DFT results

According to r2SCAN, Ag substituted at the Ta position in non-crystalline TaC (mean over sites) (remark: not checked against measurements; a learned potential made the glass; some hops differ from the host atom's; some hops don't start from their lowest state; sites were chosen for an easy hop of the host's atom) has a vacancy binding energy, Eb, with a neighbouring Ta vacancy (positive if attractive) of 0.30 eV. According to PBEsol on r2SCAN geometries, Au on Ta's site in amorphous Ta50Si20N30 (mean over sites) (remark: not checked against measurements; a learned potential made the glass; some hops differ from the host atom's; only 2 sites gave a value; sites were chosen for an easy hop of the host's atom) has a vacancy binding energy, Eb, with a neighbouring Ta vacancy (positive if attractive) of 0.57 eV. At the RPBE on r2SCAN geometries level, Ru substituted at the Ta position in non-crystalline Ta40W35Si25 (mean over sites) (remark: not checked against measurements; a learned potential made the glass; only 2 sites gave a value; sites were chosen for an easy hop of the host's atom) shows a vacancy binding energy, Eb, with a neighbouring Ta vacancy (positive if attractive) of -0.12 eV, a vacancy-mediated migration barrier into an adjacent Ta vacancy of 1.03 eV and a vacancy-assisted diffusion activation energy measured from the Ta self-diffusion value (difference of migration barriers, less the binding to the vacancy) of 0.32 eV. At the RPBE on r2SCAN geometries level, Mo substituted at the Ta position in non-crystalline Ta75Si25 (mean over sites) (remark: not checked against measurements; a learned potential made the glass; sites were chosen for an easy hop of the host's atom) shows a vacancy binding energy, Eb, with a neighbouring Ta vacancy (positive if attractive) of -0.06 eV, a vacancy-mediated migration barrier into an adjacent Ta vacancy of 0.77 eV and a vacancy-assisted diffusion activation energy measured from the Ta self-diffusion value (difference of migration barriers, less the binding to the vacancy) of 0.38 eV. According to PBEsol on r2SCAN geometries, Ru on Ta's site in amorphous Ir45Ta55 (mean over sites) (remark: not checked against measurements; a learned potential made the glass; only 2 sites gave a value; sites were chosen for an easy hop of the host's atom) has a vacancy binding energy, Eb, with a neighbouring Ta vacancy (positive if attractive) of -0.85 eV and a vacancy-mediated migration barrier into an adjacent Ta vacancy of 0.74 eV. According to PBEsol on r2SCAN geometries, Ag on Ta's site in amorphous Ta40W35Si25 (mean over sites) (remark: not checked against measurements; a learned potential made the glass; only 1 site gave a value; sites were chosen for an easy hop of the host's atom) has a vacancy binding energy, Eb, with a neighbouring Ta vacancy (positive if attractive) of 0.25 eV, a vacancy-mediated migration barrier into an adjacent Ta vacancy of 0.35 eV and a vacancy-assisted diffusion activation energy measured from the Ta self-diffusion value (difference of migration barriers, less the binding to the vacancy) of -0.30 eV. According to RPBE on r2SCAN geometries, Pt on Ta's site in amorphous Ta2N (mean over sites) (remark: not checked against measurements; a learned potential made the glass; some hops differ from the host atom's; only 1 site gave a value; sites were chosen for an easy hop of the host's atom) has a vacancy binding energy, Eb, with a neighbouring Ta vacancy (positive if attractive) of 0.34 eV and a vacancy-assisted diffusion activation energy measured from the Ta self-diffusion value (difference of migration barriers, less the binding to the vacancy) of -0.55 eV. According to RPBE on r2SCAN geometries, Mg substituted at the Ta position in non-crystalline Ta50Si20N30 (mean over sites) (remark: not checked against measurements; a learned potential made the glass; sites were chosen for an easy hop of the host's atom) has a vacancy binding energy, Eb, with a neighbouring Ta vacancy (positive if attractive) of 0.40 eV, a vacancy-mediated migration barrier into an adjacent Ta vacancy of 0.36 eV and a vacancy-assisted diffusion activation energy measured from the Ta self-diffusion value (difference of migration barriers, less the binding to the vacancy) of -1.59 eV. According to r2SCAN, Ir on Ta's site in amorphous Ta4N (mean over sites) (remark: not checked against measurements; a learned potential made the glass; sites were chosen for an easy hop of the host's atom) has a vacancy binding energy, Eb, with a neighbouring Ta vacancy (positive if attractive) of -0.08 eV, a vacancy-mediated migration barrier into an adjacent Ta vacancy of 1.85 eV and a vacancy-assisted diffusion activation energy measured from the Ta self-diffusion value (difference of migration barriers, less the binding to the vacancy) of 1.02 eV. At the r2SCAN level, Rh substituted at the Ta position in non-crystalline Ta50Si20N30 (mean over sites) (remark: not checked against measurements; a learned potential made the glass; sites were chosen for an easy hop of the host's atom) shows a vacancy binding energy, Eb, with a neighbouring Ta vacancy (positive if attractive) of 0.06 eV, a vacancy-mediated migration barrier into an adjacent Ta vacancy of 0.99 eV and a vacancy-assisted diffusion activation energy measured from the Ta self-diffusion value (difference of migration barriers, less the binding to the vacancy) of -0.83 eV. At the RPBE on r2SCAN geometries level, Ru on Ta's site in amorphous Cu50Ta50 (mean over sites) (remark: not checked against measurements; a learned potential made the glass; only 2 sites gave a value; sites were chosen for an easy hop of the host's atom) shows a vacancy binding energy, Eb, with a neighbouring Ta vacancy (positive if attractive) of -0.39 eV and a vacancy-mediated migration barrier into an adjacent Ta vacancy of 0.86 eV. At the PBEsol on r2SCAN geometries level, Hf on Ta's site in amorphous Ta2N (mean over sites) (remark: not checked against measurements; a learned potential made the glass; some hops don't start from their lowest state; sites were chosen for an easy hop of the host's atom) shows a vacancy binding energy, Eb, with a neighbouring Ta vacancy (positive if attractive) of 0.51 eV, a vacancy-mediated migration barrier into an adjacent Ta vacancy of 0.64 eV and a vacancy-assisted diffusion activation energy measured from the Ta self-diffusion value (difference of migration barriers, less the binding to the vacancy) of -0.63 eV. At the r2SCAN level, Sn substituted at the Ta position in non-crystalline Ta2N (mean over sites) (remark: not checked against measurements; a learned potential made the glass; only 1 site gave a value; sites were chosen for an easy hop of the host's atom) shows a vacancy binding energy, Eb, with a neighbouring Ta vacancy (positive if attractive) of 0.96 eV, a vacancy-mediated migration barrier into an adjacent Ta vacancy of 0.39 eV and a vacancy-assisted diffusion activation energy measured from the Ta self-diffusion value (difference of migration barriers, less the binding to the vacancy) of -1.29 eV. According to PBEsol on r2SCAN geometries, Ru substituted at the Ta position in non-crystalline TaC (mean over sites) (remark: not checked against measurements; a learned potential made the glass; some hops don't start from their lowest state; sites were chosen for an easy hop of the host's atom) has a vacancy binding energy, Eb, with a neighbouring Ta vacancy (positive if attractive) of -0.30 eV, a vacancy-mediated migration barrier into an adjacent Ta vacancy of 0.84 eV and a vacancy-assisted diffusion activation energy measured from the Ta self-diffusion value (difference of migration barriers, less the binding to the vacancy) of -0.32 eV. At the PBEsol on r2SCAN geometries level, Bi substituted at the Ta position in non-crystalline TaN (mean over sites) (remark: not checked against measurements; a learned potential made the glass; some hops differ from the host atom's; only 2 sites gave a value; sites were chosen for an easy hop of the host's atom) shows a vacancy binding energy, Eb, with a neighbouring Ta vacancy (positive if attractive) of 2.26 eV. According to PBEsol on r2SCAN geometries, Cu substituted at the Ta position in non-crystalline Ta4N5 (mean over sites) (remark: not checked against measurements; a learned potential made the glass; some hops differ from the host atom's; only 2 sites gave a value; sites were chosen for an easy hop of the host's atom) has a vacancy binding energy, Eb, with a neighbouring Ta vacancy (positive if attractive) of -0.58 eV. According to RPBE on r2SCAN geometries, Al substituted at the Ta position in non-crystalline Ir45Ta55 (mean over sites) (remark: not checked against measurements; a learned potential made the glass; only 2 sites gave a value; sites were chosen for an easy hop of the host's atom) has a vacancy binding energy, Eb, with a neighbouring Ta vacancy (positive if attractive) of -0.25 eV and a vacancy-mediated migration barrier into an adjacent Ta vacancy of 0.22 eV. According to PBEsol on r2SCAN geometries, Si substituted at the Ta position in non-crystalline Ta50N32O18 (mean over sites) (remark: not checked against measurements; a learned potential made the glass; some hops don't start from their lowest state; some hops differ from the host atom's; sites were chosen for an easy hop of the host's atom) has a vacancy binding energy, Eb, with a neighbouring Ta vacancy (positive if attractive) of 0.65 eV and a vacancy-assisted diffusion activation energy measured from the Ta self-diffusion value (difference of migration barriers, less the binding to the vacancy) of -0.81 eV. According to RPBE on r2SCAN geometries, Nb substituted at the Ta position in non-crystalline Ta36Si14N50 (mean over sites) (remark: not checked against measurements; a learned potential made the glass; only 1 site gave a value; sites were chosen for an easy hop of the host's atom) has a vacancy binding energy, Eb, with a neighbouring Ta vacancy (positive if attractive) of -0.15 eV, a vacancy-mediated migration barrier into an adjacent Ta vacancy of 0.71 eV and a vacancy-assisted diffusion activation energy measured from the Ta self-diffusion value (difference of migration barriers, less the binding to the vacancy) of -0.16 eV. According to RPBE on r2SCAN geometries, Na substituted at the Ta position in non-crystalline Ta50N32O18 (mean over sites) (remark: not checked against measurements; a learned potential made the glass; some hops don't start from their lowest state; sites were chosen for an easy hop of the host's atom) has a vacancy binding energy, Eb, with a neighbouring Ta vacancy (positive if attractive) of 0.27 eV. According to r2SCAN, Ga on Ta's site in amorphous Ta2N (mean over sites) (remark: not checked against measurements; a learned potential made the glass; only 1 site gave a value; sites were chosen for an easy hop of the host's atom) has a vacancy binding energy, Eb, with a neighbouring Ta vacancy (positive if attractive) of 0.31 eV, a vacancy-mediated migration barrier into an adjacent Ta vacancy of 0.50 eV and a vacancy-assisted diffusion activation energy measured from the Ta self-diffusion value (difference of migration barriers, less the binding to the vacancy) of -0.53 eV. According to PBEsol on r2SCAN geometries, Ag on Ta's site in amorphous Ta4N (mean over sites) (remark: not checked against measurements; a learned potential made the glass; sites were chosen for an easy hop of the host's atom) has a vacancy binding energy, Eb, with a neighbouring Ta vacancy (positive if attractive) of 0.14 eV. At the RPBE on r2SCAN geometries level, Cu on Ta's site in amorphous Ta50C25N25 (mean over sites) (remark: not checked against measurements; a learned potential made the glass; some hops differ from the host atom's; only 2 sites gave a value; sites were chosen for an easy hop of the host's atom) shows a vacancy binding energy, Eb, with a neighbouring Ta vacancy (positive if attractive) of 0.06 eV. According to PBEsol on r2SCAN geometries, W on Ta's site in amorphous Ta4N5 (mean over sites) (remark: not checked against measurements; a learned potential made the glass; some hops don't start from their lowest state; sites were chosen for an easy hop of the host's atom) has a vacancy binding energy, Eb, with a neighbouring Ta vacancy (positive if attractive) of -0.16 eV, a vacancy-mediated migration barrier into an adjacent Ta vacancy of 1.10 eV and a vacancy-assisted diffusion activation energy measured from the Ta self-diffusion value (difference of migration barriers, less the binding to the vacancy) of 0.31 eV.